Calculated properties

compound  space group  system  method  remark  density of states within about 0.4 eV of the Fermi energy [states/eV per atom]  spin polarisation near the Fermi level [%]  total spin magnetic moment of the cell [μB]  max. atomic spin moment ms [μB]
intermetallic TiTa2NbCo8  Pmm2, #25  neutral Ti antisite on the Co site (TiCo) (site 4 of 4), 24 atoms/cell  r2SCAN+rVV10  doubtful  1.097  -3.54  20.12  1.578